MnFe2Si [Fm-3m], Sn substituting for Fe, 1 in 16 / SevenNet-0 (machine-learned potential) / substitution energy E_sub: 3.1 eV
orthorhombic TaNb2B4 [Immm] / GGA-PBEsol / optical reflectance for 589 nm light: 47.70 % / refractive index at a wavelength of 589 nm: 3.027 / optical extinction coefficient at a wavelength of 589 nm: 2.633 / refractive index at a wavelength of 193 nm: 2.121 / optical extinction coefficient at a wavelength of 193 nm: 1.994
ZrTi2Mn [P4/mmm], (110) surface, 8.5 Å film / GGA-PBEsol / E_vac − E_F: 4.2 eV
trigonal MgPb2Se3 [P-3m1] / DD-r²SCANH / theoretical largest energy gap near the Fermi level: 0.781 eV / theoretical HOMO-LUMO gap: 0.781 eV
tetragonal FeSi2, Ru_Fe, 1 in every 8 substituted / r2SCAN meta-GGA / density of states within about 0.4 eV of the Fermi energy: 0.387 states/eV per atom
Ti3Ir [Fm-3m], neutral B interstitial, 32-atom cell, Ir-rich / GGA-PBEsol / defect formation energy: 0.6 eV
PbZnTe2, V_Zn^{×} in a sheet, 36-site supercell / r²SCAN+rVV10 / largest local magnetic moment (spin contribution): 0.000 μB
ScPt9Sn2 [P4/mmm], In substituting for Sn, 1 in 4 / r2SCAN meta-GGA / substitution energy E_sub: -0.3 eV
Ti4MoBi [C2/m], (010) surface, 6.8 Å film / DFT-LDA / density of states within about 0.2 eV of the Fermi energy: 1.285 states/eV per atom
(101)-oriented tetragonal Ti4VGe3 surface [I4/mcm], 8.8 Å thick film / GGA-PBEsol / density of states within about 0.2 eV of the Fermi energy: 1.136 states/eV per atom
(11-20)-oriented rhombohedral Mn2AuN surface [R-3m], 4.3 Å thick film / PBEsol+SOC (remark: doubtful) / surface energy: 1.8 J/m2
trigonal SnGe2STe2 [P3m1], V_Sn^{×}, 24 atoms per supercell, pure elements as reference / GGA-PBEsol / defect formation energy: 0.9 eV
TiPd8 [I4/mmm], neutral N interstitial, 27-atom cell / r²SCAN+rVV10 / density of states within about 0.4 eV of the Fermi energy: 0.844 states/eV per atom
hexagonal TiFeP [P-62m] / GGA-PBEsol / ΔH_f: -1.2 eV per atom
(11-20)-oriented rhombohedral K2Na2HgAs2 surface [R-3m], 13.3 Å thick film / HISS / electron affinity (EA): 2.4 eV
orthorhombic MgB4 [Pnma], Bi_Mg, 1 in every 8 substituted / r²SCAN+D4 / theoretical HOMO-LUMO gap: 0.000 eV
tetragonal YbFe4Ge2 [P42/mnm] / r2SCAN meta-GGA (remark: 4f moments left out) / density of states within about 0.4 eV of the Fermi energy: 0.708 states/eV per atom / spin polarization near the Fermi level: -22.92 % / largest local magnetic moment (spin contribution): 2.315 μB
monoclinic In7P2As3Sb2 [Cm], Fe_In (site 1 of 7), 1 in every 21 substituted / GGA-PBEsol (remark: doubtful: the moment doesn't fit the electron count, so bands are partly filled on this k-mesh) / net μ_spin per cell: 2.558 μB / largest local magnetic moment (spin contribution): 2.233 μB
Y2TeS [P63/mmc] / DFT-LDA / density of states within about 0.2 eV of the Fermi energy: 0.282 states/eV per atom
(001)-oriented cubic CeSb surface [Fm-3m], 6.3 Å thick film / optPBE-vdW / E_vac − E_F: 3.8 eV
orthorhombic Sn4As3S [Cmmm], S_Sn^{×} (next to 5 As and 1 S), 32-site supercell / HSE06 hybrid DFT / density of states within about 0.4 eV of the Fermi energy: 0.334 states/eV per atom
Mn3N2, (101) film, about 11 Å thick, with Co for the outermost Mn / vdW-DF-C09 (remark: doubtful) / E_vac − E_F: 4.9 eV
(010)-oriented orthorhombic ordered AlAs0.5Sb0.5 surface [Pmc21], 7.2 Å thick film / GGA-PBEsol / surface energy: 0.6 J/m2
(110)-oriented tetragonal Fe2Ir3Zn surface [P4/mmm], 7.6 Å thick film / r2SCAN meta-GGA / magnetization M: 1.2 μB per atom